Simulation summary

r2SCAN+rVV10 predicts that orthorhombic CCl₂F₂ in Fdd2, No. 43 has a shear modulus of 3 GPa and a Young's modulus (Y) of 9 GPa.